Computed values

Q: What does PBEsol+SOC give for Heusler ScPd$_2$In (Fm$\bar{3}$m, No. 225) (in the unit cell of TiPd$_2$In)?
A: The density of states within about 0.2 eV of the Fermi energy is 0.483 states/eV per atom and the average v$_F$ is 6.389 10⁵ m/s.